Computed values

| formula | case | theory | remark | size of the largest atomic moment that opposes the main one (in its PAW sphere) [μB] | size of the largest atomic moment (in its PAW sphere) [μB] |
|---|---|---|---|---|---|
| atomic hydrogen (one atom) on a freestanding monolayer h-BN nanosheet with a single B-site vacancy | at the transition state for passing through | rev-vdW-DF2 on r2SCAN+rVV10 geometries | the top is no saddle, but the path's highest minimum | 0.52 | 0.52 |
| one Br atom on free-standing monolayer 1H-MoS₂ with two S vacancies, one in each face and as close as they can be | where it lands | r2SCAN+rVV10 | - | 0.15 | 0.52 |